DFT results

Mo (space group Im-3m), cleavage through a sheet of Li on Mo sites in the (100) plane, 2.52 Li per nm² or 1 per 4 primitive cells of the plane, neutral cell, cut between atomic planes 1.58 Å apart
functional: DFT (r2SCAN)
remark: r2SCAN probably overstates the clean faces' magnetism
rigid separation energy (at a rigid opening of 2.2 Å): 5.413 J/m²
rigid separation energy (rigidly separated, far apart): 6.453 J/m²

trigonal silica (space group P3121), mode I cleavage on (10-10), α-quartz, cleavage plane in a 0.61 Å gap between layers, leaving one Si-terminated and one O-terminated face
functional: DFT (r2SCAN)
rigid separation energy (at a rigid opening of 1.05 Å): 4.718 J/m²
rigid separation energy (at a rigid opening of 1.4 Å): 5.769 J/m²
rigid separation energy (at a rigid opening of 1.9 Å): 6.396 J/m²
rigid separation energy (at a rigid opening of 2.6 Å): 6.382 J/m²
rigid separation energy (at a rigid opening of 3.6 Å): 6.415 J/m²

cubic rhodium (space group Fm-3m), (111) cleavage through a layer of substitutional Mn on Rh sites, 1 Mn per 4 primitive in-plane unit cells (planar density 4.0 × 10¹⁴ cm⁻²), electrically neutral cell, fracture plane between layers initially 2.19 Å apart
functional: DFT (r2SCAN)
remark: r2SCAN probably overstates the clean faces' magnetism
rigid separation energy (rigidly separated, far apart): 4.492 J/m²

cubic cobalt disilicide (space group Fm-3m), (111) cleavage through a layer of substitutional Al on Si sites, fluorite prototype, 2.05 Al/nm² or 1 per 4 primitive cells in the plane, uncharged cell, cleavage between planes with d = 1.53 Å, Si outermost on both fracture surfaces
functional: DFT (r2SCAN)
rigid separation energy (at a rigid opening of 0.25 Å): 0.390 J/m²
rigid separation energy (at a rigid opening of 0.45 Å): 0.963 J/m²
rigid separation energy (at a rigid opening of 0.65 Å): 1.534 J/m²
rigid separation energy (at a rigid opening of 0.9 Å): 2.141 J/m²
rigid separation energy (at a rigid opening of 1.4 Å): 2.920 J/m²
rigid separation energy (at a rigid opening of 2.2 Å): 3.316 J/m²

cubic cobalt aluminide (space group Pm-3m), mode I cleavage on (111), cleaved between atomic layers 0.81 Å apart, one surface Al-terminated and the other Co-terminated
functional: DFT (r2SCAN)
remark: alternating moments, which are left out, would lower it
rigid separation energy (at a rigid opening of 1.4 Å): 4.349 J/m²
rigid separation energy (at a rigid opening of 1.9 Å): 5.303 J/m²
rigid separation energy (at a rigid opening of 2.6 Å): 5.943 J/m²
rigid separation energy (at a rigid opening of 3.6 Å): 6.254 J/m²
rigid separation energy (rigidly separated, far apart): 6.367 J/m²

hexagonal tantalum nitride (space group P-6m2), (10-10) cleavage through a layer of substitutional Mn on Ta sites, WC-type, Mn at 2.95 atoms/nm² (1 per 4 primitive cells of the plane), neutral cell, cleavage between planes 1.70 Å apart, N outermost on one fracture face and Ta on the other
functional: DFT (r2SCAN)
remark: r2SCAN probably overstates the clean faces' magnetism
rigid separation energy (at a rigid opening of 2.2 Å): 5.441 J/m²
rigid separation energy (rigidly separated, far apart): 5.795 J/m²

cubic lithium fluoride (space group Fm-3m), mode I cleavage on (210), separated between two adjacent mixed Li–F layers, originally 0.89 Å apart
functional: DFT (r2SCAN)
rigid separation energy (at a rigid opening of 0.15 Å): 0.064 J/m²
rigid separation energy (at a rigid opening of 0.3 Å): 0.211 J/m²
rigid separation energy (at a rigid opening of 0.45 Å): 0.390 J/m²
rigid separation energy (at a rigid opening of 0.51 Å): 0.465 J/m²
rigid separation energy (at a rigid opening of 0.6 Å): 0.576 J/m²
rigid separation energy (at a rigid opening of 0.8 Å): 0.807 J/m²

Fe (space group Im-3m), cleavage through a sheet of Si on Fe sites in the (100) plane, 3.22 Si per nm² or 1 per 4 primitive cells of the plane, neutral cell, cut between atomic planes 1.39 Å apart
functional: DFT (PBEsol)
rigid separation energy (rigidly separated, far apart): 5.931 J/m²

cubic magnesium aluminate (space group Fd-3m), mode I cleavage on (100), spinel structure, O/Mg-terminated cut between atomic layers 0.90 Å apart
functional: DFT (r2SCAN)
remark: may depend on the slab's thickness
rigid separation energy (rigidly separated, far apart): 5.739 J/m²

hexagonal titanium diboride (space group P6/mmm), mode I cleavage on (10-11), AlB2 prototype, cleavage between planes spaced 1.36 Å, both surfaces ending in B
functional: DFT (r2SCAN)
rigid separation energy (at a rigid opening of 1.05 Å): 4.729 J/m²
rigid separation energy (at a rigid opening of 1.4 Å): 5.838 J/m²
rigid separation energy (at a rigid opening of 1.9 Å): 6.568 J/m²
rigid separation energy (at a rigid opening of 2.6 Å): 6.862 J/m²
rigid separation energy (at a rigid opening of 3.6 Å): 6.980 J/m²
rigid separation energy (rigidly separated, far apart): 7.012 J/m²